Calculated properties

At the PBE+D3(BJ) level, RbAgI2 (rubidium silver iodide) in P-3m1, no. 164 shows a cell volume per atom of 36.8 Å³ per atom.
According to PBE, intermetallic Ir11Ni in P-6m2, no. 187 (remark: without LO-TO splitting) has a highest phonon wavenumber at q = 0 (without LO–TO splitting) of 243 cm-1.
According to CHGNet 0.3.0 (machine-learned potential), antiperovskite Gd3AlC (ε_biax = +0.5% in the (001) plane) has a strain energy of 0.469 meV per atom and an average in-plane stress (tensile positive) of 0.583 GPa.
According to PBE, FeAsCl in Pmn21 has a CBM effective mass of 0.87 m_e.